Q: What does DD-PBE0 on HSE06 geometries give for the boron-carbon pair (B<sub>Si</sub>–C<sub>Si</sub>) in 4H-SiC (polytype: 4H, charge: 0, electron spin: 1/2, sites: quasi-cubic Si + quasi-cubic Si, symmetry: ~C1)?
A: The spin population summed over all B atoms is 0.02 electrons, the spin population summed over all C atoms is 0.91 electrons and the spin population summed over all Si atoms is 0.07 electrons.

Task: estimate the DD-PBE0 on HSE06 geometries result for the boron-magnesium pair (B<sub>N</sub>–Mg<sub>B</sub>) in hexagonal BN (q = 0, S = 1/2, approximately C1 symmetry, experimental lattice).
Answer: spin population summed over all B atoms 0.71 electrons, spin population summed over all Mg atoms 0.07 electrons and spin population summed over all N atoms 0.21 electrons